First-principles data

Within DFT-PBEsol, a two-dimensional structure of SnGeS₄ is found to have a conduction band minimum below the vacuum level of 5.54 eV.

Within DFT-PBE, a two-dimensional structure of Bi₃Sb₃Se₂STe₆ (+3% in-plane uniaxial strain perpendicular to the shortest lattice vector) (remark: doubtful) is found to have a conduction band minimum below the vacuum level of 5.05 eV.

Within DFT-PBEsol, Ti2SnO6 [C2] (+1% biaxial strain in the (001) plane) (remark: doubtful) is found to have a reciprocal of the direction-averaged inverse hole effective mass of 4.588 m_0.

Within DFT-r2SCAN, CoWP [Pnma] is found to have a V/N of 12.0 Å³/atom.